Simulation summary

DFT (r2SCAN) predicts that Nb replacing Si (Nb_Si) in β-Si3N4 (space group P63/m) (μ_tot(q = -1) = 2 μB, μ_tot(q = -2) = 1 μB) (remark: from an extrapolated curve; such barriers missed their lab check, and real ones can be far lower) has a classical hole capture barrier at charge -2 from the configuration coordinate diagram of 2.36 eV.
ωB97M-V without VV10//ωB97X-D3(BJ) predicts that gaseous MgEtCl (name: chloro(ethyl)magnesium) (remark: not checked against measurements) has a mean static electronic polarizability volume α′ of 9.87 Å³.